At the HSEsol level, CH5NSe2 (space group Pc) (at 4 GPa) shows a theoretical Eg (direct) of 1.590 eV.

At the HSEsol level, C10H8Cl2CuI2N2 (space group P-1) shows a maximum site-projected spin moment of 0.660 Bohr magnetons.

At the PET-MAD-S 1.6+D3(BJ) (machine-learned potential) level, α-CO (space group P213) shows a volume of 20.5 Å³/atom.

According to DFT-HSE06, ZrPr2O2 (space group I4/mmm) (remark: doubtful: it relaxed to a cell whose proportions differ from the given one's by over 8%) has a DOS within ~0.2 eV of EF of 0.253 states/eV per atom, a spin polarisation in the vicinity of the Fermi level of 13.16 % and a maximum site-projected spin moment of 2.022 Bohr magnetons.